Computed values

Q: What does r2SCAN+rVV10 give for CoCp2 adsorbed on bare wurtzite ZnO(10-10) (adsorbed without dissociation, 0.75/nm²) (remark: the gap nearly closes, so it's sensitive to the cell and method)?
A: The shortest adsorbate–surface C–Zn distance is 2.36 Å, the largest change in Co–C bond distance upon adsorption is -0.059 Å and the maximum change in C–C bond length upon adsorption is -0.035 Å.